DFT results

crystal & symmetry & method & result \\
\hline
CY2 electride & R-3m & LDA & DOS within ~0.2 eV of EF 0.950 states/eV per atom; ⟨vF⟩ 2.168 10⁵ m/s \\
Al2GaSb3 & R3 & PET-OMAD-S (machine-learned potential) & cell volume per atom 28.9 Å3/atom \\
ScInY2N4 & C2/m & r2SCAN & me* 0.39 m₀ \\
Ba2Cl2SiSr & Immm & PET-OMat-S (machine-learned potential) & cell volume per atom 35.7 Å3/atom \\